Calculated properties

1. zincblende Ge0.5Si0.5, point defect Ar_i: hybrid DFT (HSE06) (remark: a lower state may be missing; this method missed its lab check) stable dopant charge state q (the only one) 0.00 e